Zr-V-Ag compound ZrVAg [P4/nmm, no. 129] by PET-OMat-S (machine-learned potential) => formation energy per atom 0.0 eV atom⁻¹
Ba-La-Zn-In compound BaLaZn2In2 [P-3m1, no. 164] by HSE12 => mean atomic volume 29 Å³ per atom
Ta-Mo compound TaMo7 [Cmmm, no. 65] by r2SCAN+D3(BJ)-ATM => mean atomic volume 16 Å³ per atom
ordered In0.2Ga0.8P0.4As0.6 [R3m, no. 160], biaxially strained by -2.4% in the (0001) plane by DFT (r2SCAN) (remark: without LO-TO splitting) => top zone-centre optical mode 384 cm⁻¹
H2AsPZrO6 [P3, no. 143] by optPBE-vdW => formation energy per atom -2.0 eV atom⁻¹
ZrSnPtS6 (zirconium tin platinum sulfide) [P3m1, no. 156], +1.5% [11-20]/[1-100] shear strain by PET-MAD-S 1.6+D3(BJ) (machine-learned potential) => lowest ω_opt(Γ) (< 0 if imaginary) 27.70 cm⁻¹
ordered Mg0.5Zn0.25Cd0.25Se [Cm, no. 8] by r2SCAN+D3(BJ)-ATM (remark: doubtful: it includes the strain energy of another functional's geometry) => formation energy per atom -1.1 eV atom⁻¹
Ba3Sc2Cu2O5S2 [I4/mmm, no. 139] by MACE-MPA-0 (machine-learned potential) => stiffness matrix element C44 43.76 GPa, ν_VRH 0.283, longitudinal sound velocity vl (polycrystalline) 5.040 km/s, polycrystalline transverse sound velocity 2.771 km/s, Debye characteristic temperature from elastic data 357.4 K
AlLaRu2Ge2 [P4mm] by r2SCAN+rVV10 => formation energy per atom -0.5 eV atom⁻¹
Ca-Ru compound Ca2Ru [Fm-3m, no. 225] by WC => electronic DOS in a window of about ±0.2 eV centered on the Fermi energy 1.005 states/eV per atom, mean magnitude of the group velocity on the Fermi surface 1.539 10⁵ m/s
Ta-Rh compound TaRh [P4/nmm, no. 129] by hybrid DFT (HSE06) => formation energy per atom -0.6 eV atom⁻¹
Ba3Sc2ZrO9 (barium scandium zirconium oxide) [P-3m1, no. 164], biaxially strained by +1.5% in the (11-20) plane by DFT (PBEsol) => theoretical band-gap energy 0.0 eV